{"formula": "4H-silver(I) iodide", "case": "2D slab, 1L", "xc": "HISS", "ionization potential [eV]": 6.74}
{"formula": "ordered InSe0.75S0.25", "case": "2D slab", "xc": "r²SCAN", "remark": "doubtful", "ionization potential [eV]": 6.26}
{"formula": "cesium sodium tantalum sulfide CsNa2TaS4", "sg": "I-42m", "case": "(100) slab, 10.8 Å thin film", "xc": "HSE", "ionization potential [eV]": 6.43}
{"formula": "indium gallium aluminum nitride In3GaAl2N6", "sg": "C2", "case": "(100) slab, 5.0 Å thin film", "xc": "HSE", "ionization potential [eV]": 5.63}
{"formula": "ordered In0.25Ga0.25Al0.5P (100) surface", "sg": "I-42m", "case": "11.1 Å thin film", "xc": "GGA-PBEsol", "ionization potential [eV]": 5.38}
{"formula": "ScSeS (100) surface", "sg": "P-1", "case": "3.7 Å thin film", "xc": "HSE12", "ionization potential [eV]": 5.89}
{"formula": "CaGa2SiN4 (100) surface", "sg": "I-42m", "case": "7.4 Å thin film", "xc": "GGA-PBEsol", "ionization potential [eV]": 5.35}
{"formula": "clinopyroxene NaFeGe2O6 (001) surface", "case": "7.9 Å thin film", "xc": "r²SCAN", "remark": "not the ground state", "ionization potential [eV]": 6.51}
{"formula": "BaCdOS (11-20) surface", "sg": "P63mc", "case": "6.3 Å thin film", "xc": "r²SCAN", "ionization potential [eV]": 4.77}
{"formula": "lead mercury sulfide Pb2HgS3", "sg": "C2/m", "case": "(010) slab, 14.8 Å thin film", "xc": "HSE", "ionization potential [eV]": 5.39}
{"formula": "ordered CdSe0.8Te0.2 (100) surface", "sg": "I-4", "case": "19.5 Å thin film", "xc": "LDA", "ionization potential [eV]": 5.70}
{"formula": "K2SCl6", "sg": "C2/m", "case": "(110) surface, 11.1 Å film", "xc": "GGA-PBEsol", "ionization potential [eV]": 6.35}
{"formula": "LiTiSi2O6 clinopyroxene (001) surface", "sg": "C2/c", "case": "9.9 Å thin film", "xc": "r²SCAN+D3(BJ)", "ionization potential [eV]": 5.86}
{"formula": "In3Ga2P5", "sg": "I-4m2", "case": "(100) surface, 8.0 Å film", "xc": "v2-sregTM", "ionization potential [eV]": 5.32}
{"formula": "CaCdI4", "sg": "C2/m", "case": "sheet, 2 layers", "xc": "LDA", "ionization potential [eV]": 6.75}
{"formula": "Ca3Cu2O5", "sg": "Immm", "case": "(010) surface, 5.7 Å film", "xc": "HSE", "remark": "doubtful: this k-mesh is coarse for a metal", "ionization potential [eV]": 4.46}